Computed values

compound; case; theory; remark; energy of the heaped or upright form less the flat-lying form [eV]
2-atom Mn cluster on the TiN(111) surface terminated with a monolayer of NH substituting for the next N layer; not reacted with the substrate; r2SCAN+rVV10; "this method missed its lab check; an idealized termination"; 1.31